r²SCAN gives Bi interstitial in a-W39Si23N38 (geometry-optimized from the largest cavities, site average) (remark: this method missed its lab check; a learned potential made the glass; an estimate, as the glass settled further at some sites; the glass settled further at some sites; single hops understate the barrier to diffusion) a solution energy at the saddle point of the lowest-barrier hop, relative to bulk Bi of 4.21 eV.
PBEsol on r²SCAN geometries gives an extra Ag atom in amorphous Ru50Ti50 (relaxed from the largest voids, mean over sites) (remark: not checked against measurements; a learned potential made the glass; a lower path may be missing; the glass settled further at some sites; other atoms move most in some hops) a solution energy at the saddle point of the lowest-barrier hop, relative to bulk Ag of 2.32 eV.